Calculated properties

O migration path Ge(on Si0)-Si2+-BH(on O) (SiO2/Si(001) interface, model A, entry #20, Si-Si = 2.36 Å, Si-O-Si = 139 deg)
functional: HSE06 (VASP, on a learned potential's structure)
energy after the jump minus energy before: -1.32 eV
activation energy for migration: 1.67 eV

O-covered Ir(111) under a strain of +2.5%
functional: the mean of r²SCAN and BEEF-vdW
O chemisorption energy at 1/4 ML: -1.80 eV
incremental adsorption energy of O from 1/4 to 1/2 ML coverage: -1.41 eV
differential adsorption energy of oxygen on going from 1/2 to 1 monolayer: -0.724 eV
work function at 1/4 ML relative to the clean surface: 0.10 eV
ν(O–surface) at 1/4 ML coverage: 438 cm-1
energy to exchange the top two layers with adsorbed oxygen: 0.00 eV/atom

O/Zn(1 ML)/Ir(111) (ε = +3%)
functional: the mean of r²SCAN and BEEF-vdW
O chemisorption energy at 1/4 ML: -2.14 eV
incremental adsorption energy of O from 1/4 to 1/2 ML coverage: -1.67 eV
differential adsorption energy of oxygen on going from 1/2 to 1 monolayer: 0.234 eV
work function at 1/4 ML relative to the clean surface: 0.65 eV
ν(O–surface) at 1/4 ML coverage: 405 cm-1
energy to exchange the top two layers with adsorbed oxygen: 0.46 eV/atom

Σ17(410) boundary in copper missing both its loosely packed atom and its tightly packed atom
functional: PET-MAD (a learned potential)
segregation energy normalized by the number of defects: -0.335 eV
excess volume per unit area: 0.842 Å

oxygen on Hf(0001) at +2% strain
functional: the mean of r²SCAN and BEEF-vdW
O chemisorption energy at 1/4 ML: -6.29 eV
incremental adsorption energy of O from 1/4 to 1/2 ML coverage: -6.12 eV
differential adsorption energy of oxygen on going from 1/2 to 1 monolayer: -5.40 eV
work function at 1/4 ML relative to the clean surface: -0.30 eV
ν(O–surface) at 1/4 ML coverage: 424 cm-1
energy to exchange the top two layers with adsorbed oxygen: 0.00 eV/atom

indium dopant replacing silicon at site 1 of atomic plane 2 (coordinated by 4 Si) at the interface between silicon and amorphous Ti0.33Si0.67, sample 4
functional: a tunnelling model on r²SCAN (VASP, relaxed)
log₁₀ of contact resistivity ρc in Ω-cm²: -9.20

Si diffusion step along the Si(I)-O-Si(III) bridge at the Si(110)-SiO2 boundary strained by +3.2% (structure C, across 29, 144° Si-O-Si angle)
functional: PET-MAD (a learned potential)
formation energy with the atom's chemical potential taken in crystalline Si: 2.24 eV
energy after the jump minus energy before: 0.858 eV

oxygen on Zr(0001) at +5% strain
functional: PET-MAD (a learned potential)
O chemisorption energy at 1/4 ML: -7.32 eV
incremental adsorption energy of O from 1/4 to 1/2 ML coverage: -6.94 eV
differential adsorption energy of oxygen on going from 1/2 to 1 monolayer: -6.61 eV
ν(O–surface) at 1/4 ML coverage: 445 cm-1

substitutional indium impurity at the a-Ti0.62(Si,Ge)0.38-on-Si0.5Ge0.5 contact (sample 1, atomic plane 3, Si site 1, first shell of 2 Ge and 2 Si)
functional: r²SCAN
volume increase due to the dopant: 8.12 Å3
residual energy following removal of the dopant impurity: 0.00056 eV
absolute value of the volume change that persists after the dopant is removed: 0.10 Å3

Σ5(210) grain boundary in rhodium with one boron atom in interstice 3 and another replacing the host atom at the tight site
functional: PET-MAD (a learned potential)
segregation energy normalized by the number of defects: -0.665 eV
excess volume per unit area: 1.01 Å

atomic oxygen on the Zn monolayer supported on Re(0001)
functional: the mean of r²SCAN and BEEF-vdW
O chemisorption energy at 1/4 ML: -1.98 eV
incremental adsorption energy of O from 1/4 to 1/2 ML coverage: -1.64 eV
differential adsorption energy of oxygen on going from 1/2 to 1 monolayer: 0.252 eV
work function at 1/4 ML relative to the clean surface: 0.68 eV
ν(O–surface) at 1/4 ML coverage: 389 cm-1
energy to exchange the top two layers with adsorbed oxygen: 0.35 eV/atom

molybdenum (110) surface with adsorbed O atoms
functional: HSE06 (VASP, free layers: 2, layers: 4)
O chemisorption energy at 1/4 ML: -4.46 eV
incremental adsorption energy of O from 1/4 to 1/2 ML coverage: -4.01 eV
differential adsorption energy of oxygen on going from 1/2 to 1 monolayer: -3.40 eV
work function at 1/4 ML relative to the clean surface: -0.09 eV

O hopping along C(for Si⁴⁺)-O-Si⁴⁺ in amorphous SiO2, model A (across 1: Si-O-Si 119°)
functional: PET-MAD (a learned potential)
energy after the jump minus energy before: 6.1e-05 eV
activation energy for migration: 1.28 eV

P-segregated Σ13(510) tungsten grain boundary (interstitial position 1)
functional: r²SCAN
segregation energy normalized by the number of defects: -3.33 eV
excess volume per unit area: 0.541 Å

Si hopping along C(for Si³⁺)-O-Si⁴⁺ at a Si(001)/SiO2 interface, model B (across 1: Si-O-Si 123°)
functional: PET-MAD (a learned potential)
energy after the jump minus energy before: 1.88 eV
activation energy for migration: 2.96 eV

As migration along the Si⁰–Si³⁺–O path at the Si(001)/SiO2 interface (model A, entry 5, Si–Si = 2.33 Å, Si–O–Si = 131°)
functional: HSE06
formation energy with the atom's chemical potential taken in crystalline Si: 1.80 eV
energy after the jump minus energy before: 2.78 eV
activation energy for migration: 2.94 eV

P migration along the O–Si⁴⁺–O path in a-SiO2 (model A, around site 79, Si–O–Si angles 137° and 138°)
functional: PET-MAD (a learned potential)
energy after the jump minus energy before: 0.047 eV
activation energy for migration: 1.56 eV

Sb_Si at the a-Ti0.50Si0.50/Si contact (sample 14, plane 2, site 4, neighbours: 3 Ti, 3 Si)
functional: r²SCAN (VASP, relaxed, spin orbit: False)
energy change on segregation from the bulk: -0.709 eV
n-SBH change: -0.0542 eV
volume increase due to the dopant: 13.5 Å3

Mo Σ3(111) grain boundary with C at interstitial site 1 (2-fold supercell)
functional: PET-MAD (a learned potential)
segregation energy normalized by the number of defects: -1.62 eV
excess volume per unit area: 0.297 Å

oxygen adlayer formed by exposing Rh(111) to 30 langmuirs of O2 at 300 K
functional: kinetic Monte Carlo on r²SCAN (VASP, hop ceiling: 10)
coverage of adsorbed oxygen: 0.33 ML

the reaction of HF and CH3OH with F3Si-OSiF3
functional: CCSD(T) (PySCF, jul-cc-pV(D+d)Z)
barrier: -0.489 eV
net energy change on reaction: -0.211 eV

Cu Σ17(530) GB with S substituted for Cu at the loose site
functional: PET-MAD (a learned potential)
segregation energy normalized by the number of defects: -0.461 eV
EGB: 0.708 J m-2
excess volume per unit area: 0.719 Å

Σ11(113) GB in Co with interstitial P at site 1
functional: PET-OMATPES (a learned potential)
segregation energy normalized by the number of defects: -0.289 eV
EGB: 0.129 J m-2
excess volume per unit area: 1.04 Å

P hopping along O-Ge(for Si⁴⁺)-O in amorphous SiO2, model D (around 1: Si-O-Si 112° and 124°)
functional: HSE06 (CP2K, on a learned potential's structure)
formation energy with the atom's chemical potential taken in crystalline Si: 1.68 eV
activation energy for migration: 1.15 eV

P for Si in plane 1 (site 1, with 3 Ge and 1 Si as neighbours) at a contact of amorphous Ti0.50(Si,Ge)0.50 on Si0.5Ge0.5, wide sample 10
functional: a tunnelling model on r²SCAN (VASP, relaxed)
log₁₀ of contact resistivity ρc in Ω-cm²: -8.95

O adsorbed on an Ir/Pt/Ir(111) sandwich structure strained by -1.3%
functional: BEEF-vdW (VASP, free layers: 2, k points: 12, layers: 4)
O chemisorption energy at 1/4 ML: -1.76 eV
incremental adsorption energy of O from 1/4 to 1/2 ML coverage: -1.26 eV
differential adsorption energy of oxygen on going from 1/2 to 1 monolayer: -0.0478 eV
work function at 1/4 ML relative to the clean surface: 0.23 eV
ν(O–surface) at 1/4 ML coverage: 514 cm-1

Rh Σ11(113) GB + P_Rh at the loose site
functional: r²SCAN
segregation energy normalized by the number of defects: -0.971 eV
EGB: -0.795 J m-2
excess volume per unit area: 0.897 Å
specific GB resistivity γ: 0.5054 fΩ m²

COF2 exchanging with F3Si-OH
functional: OrbMol (a learned potential, on PBE0 structures)
barrier: 1.449 eV
net energy change on reaction: -0.651 eV

Σ11(113) copper grain boundary containing interstitial carbon at position 1 in a 2-fold supercell
functional: PET-MAD (a learned potential)
segregation energy normalized by the number of defects: -0.676 eV
excess volume per unit area: 0.264 Å

S_Ge at the a-Ti0.50Ge0.50/Ge contact (sample 2, plane 2, site 3, neighbours: 1 Ti, 4 Ge)
functional: PET-MAD (a learned potential, unrelaxed)
energy change on segregation from the bulk: -1.03 eV

O adsorbed on an Ac/Pb/Ac(111) sandwich structure strained by -4.8%
functional: PET-MAD (a learned potential)
O chemisorption energy at 1/4 ML: -6.66 eV
incremental adsorption energy of O from 1/4 to 1/2 ML coverage: -6.42 eV
differential adsorption energy of oxygen on going from 1/2 to 1 monolayer: -6.71 eV
ν(O–surface) at 1/4 ML coverage: 285 cm-1

Cs hopping along Si³⁺-O-Si⁴⁺ at a Si(111)/SiO2 interface, model A (across 22: Si-O-Si 141°) at -2.4% strain with charge +1
functional: PET-MAD (a learned potential)
E_form vs. the atom in crystalline Si and a host of equal charge: -5.87 eV
activation energy for migration: 0.663 eV